{"compound": "Tl6TaVS8", "space_group": "P-43m", "method": "r2SCAN+rVV10", "me* [m0]": 2.10}
{"compound": "TlAgSr2Br6", "space_group": "R3", "method": "r2SCAN+rVV10", "me* [m0]": 0.79}
{"compound": "K(HF)(H2PO4)", "space_group": "P21/c", "method": "DFT-r2SCAN", "me* [m0]": 0.54}
{"compound": "Li3LuBr6", "space_group": "C2/c", "method": "r2SCAN+rVV10", "me* [m0]": 1.20}